Calculated properties

Q: What does r2SCAN give for the (101) surface of CuRhS$_{4}$Si (No. 74) (terminated by a half layer of Si, with Cu beneath, from the bulk band edges)?
A: The CBM depth below vacuum is 4.52 eV.

Task: estimate the r2SCAN result for the (111) surface of Al$_{2}$CV$_{3}$ (No. 213) (terminated by 3 V, with 3 Al beneath).
Answer: WF 4.14 eV

Q: What does r2SCAN give for the (10$\bar{1}$0) surface of CaCu5-type NdPt$_{5}$ (terminated by a half layer of Pt, with 2 Pt beneath)?
A: The WF is 5.43 eV.

Q: What does HSE06 give for O on N's site in Zr2ON2 (P1) (site 1a at 0.49 0.8 0.52)?
A: The (0/1+) defect level above the top of the valence band is 2.64 eV and the (0/1+) defect level below the bottom of the conduction band is 0.01 eV.